formula	case	functional	volumetric mass density [g/cm³]	avg. NN distance r_NN [Å]	shortest Ni–neighbor distance in the first coordination shell [Å]	distance from nickel to the furthest atom in its first coordination sphere [Å]	average lateral strain [%]	measured
B2 nickel monoaluminide	uniaxially strained by -0.8% along [001]	PBE	5.885	2.504	2.504	2.504	0.335	unstrained NiAl (Pm-3m): density = 5.86 g/cm³